We ran HSE on Sb on Mg's site in MgZn7Se8 (space group F-43m) (an ordered alloy) and found that its distance from the Sb atom to its nearest neighbour, Se (charge 0) is 2.70 Å and its displacement of the Sb atom from the lattice site (charge 0) is 0.87 Å.